{"formula": "Bi3Pd3Y2Lu", "sg": "I-4m2", "xc": "HSE", "calculated bandgap [eV]": 0.11}
{"formula": "Hf3Nb2Os4Pd", "sg": "P4/mmm", "xc": "r²SCAN", "calculated bandgap [eV]": 0.00}
{"formula": "ordered Ge0.5Si0.5H3Br", "sg": "Pc", "xc": "r2SCAN+D4", "calculated bandgap [eV]": 4.91}
{"formula": "Ba2NaO", "sg": "Cmme", "xc": "r²SCAN", "calculated bandgap [eV]": 0.00}
{"formula": "ordered Na1.5Li0.5WO4", "sg": "R-3m", "xc": "HSE", "calculated bandgap [eV]": 6.80}
{"formula": "Zr3Te2", "sg": "I4/mmm", "xc": "r2SCAN+D4", "calculated bandgap [eV]": 0.00}
{"formula": "CdEuPH", "sg": "R-3m", "xc": "r²SCAN", "calculated bandgap [eV]": 0.00}
{"formula": "Sr4N2BrF", "sg": "R-3m", "xc": "GW (G0W0@r2SCAN)", "calculated bandgap [eV]": 3.00}
{"formula": "Ba2CaPoO6", "sg": "P1", "xc": "r2SCANh", "calculated bandgap [eV]": 3.22}
{"formula": "SrAgSF", "sg": "P4/nmm", "xc": "HSE", "calculated bandgap [eV]": 2.37}
{"formula": "LuSCl", "sg": "P42/mmc", "xc": "HSE", "calculated bandgap [eV]": 3.25}
{"formula": "CsAuBrCl2", "sg": "I4/mmm", "xc": "r2SCAN+rVV10", "calculated bandgap [eV]": 0.65}
{"formula": "AgAuBr2Cl2", "sg": "C2/c", "xc": "HSE", "calculated bandgap [eV]": 1.57}
{"formula": "EuSiSe3", "sg": "P-1", "xc": "r2SCAN+rVV10", "calculated bandgap [eV]": 0.40}
{"formula": "Sr2HfZrO6", "sg": "P21/c", "xc": "GGA-PBE", "calculated bandgap [eV]": 3.95}
{"formula": "palladous bromide", "sg": "C2/c", "xc": "r2SCAN+rVV10", "calculated bandgap [eV]": 0.76}